r2SCAN run on (10-11) MgNb2Ru3 surface in P-3m1 finished: electron work function = 3.88 eV